Calculated properties

- V6SnSb (space group Amm2): DFT-r2SCAN Fermi-level density of states g(EF) in the presence of SOC 0.65 per eV per atom